First-principles data

trigonal Ni2Cu4Al9 (space group P-3m1, No. 164) (at p = 5 GPa) was studied in optB88-vdW, where its computed VBM–CBM gap equals 0.00 eV.
rhombohedral Mn2Se3 (space group R-3c, No. 167) was studied in BEEF-vdW, where its computed VBM–CBM gap equals 0.00 eV.
monoclinic CaZn5Se6 (space group C2/m, No. 12) was studied in HSE06, where its computed VBM–CBM gap equals 1.42 eV.
Within HISS, orthorhombic C5H5BrClN (space group Pca2_1, No. 29) (at p = 2 GPa) is found to have a computed VBM–CBM gap of 4.48 eV.
C14H24CoN2O15P4 (space group C2/c) was studied in TASK, where its computed VBM–CBM gap equals 1.41 eV.
Within MS1, trigonal Ni2Sn3 (space group P-3m1, No. 164) is found to have a computed VBM–CBM gap of 0.00 eV.
CoPd2Zn (space group P4mm) (+1.5% biaxial strain in the (001) plane) was studied in HSE06, where its computed VBM–CBM gap equals 0.00 eV.
tetragonal USbS (space group P4/nmm, No. 129) was studied in LDA (VWN), where its computed VBM–CBM gap equals 0.00 eV.
Within PBEsol+DMFT, monoclinic MnFePt2Ni2 (space group P2, No. 3) is found to have a computed VBM–CBM gap of 0.00 eV.
Within HSE06, cubic Sr3SnS4 (space group Pm-3m, No. 221) is found to have a computed VBM–CBM gap of 0.83 eV.
Within HSE06+D3, monoclinic C34H16 (space group P2_1/c, No. 14) (-0.75% isotropic strain within the (001) plane) is found to have a computed VBM–CBM gap of 1.98 eV.
Within PBEsol, triclinic BaSbH (space group P1, No. 1) (-3% isotropic strain within the (010) plane) is found to have a computed VBM–CBM gap of 0.25 eV.
ZnGaAsS (space group R3m) (+1.6% biaxial strain in the (0001) plane) was studied in r2SCAN, where its computed VBM–CBM gap equals 1.44 eV.
triclinic CsB3S5 (space group P1, No. 1) (uniaxially strained by +1.5% along [100]) was studied in DD-r²SCANH, where its computed VBM–CBM gap equals 4.48 eV.
trigonal Ru6Rh4CuNi (space group P3m1, No. 156) was studied in HISS, where its computed VBM–CBM gap equals 0.00 eV.
orpiment (arsenic trisulfide) (uniaxially strained by -1.2% along [001]) was studied in revM11, where its computed VBM–CBM gap equals 7.71 eV. When unstrained As2S3 (monoclinic, P21/c) is measured, the band gap is 2.5 eV.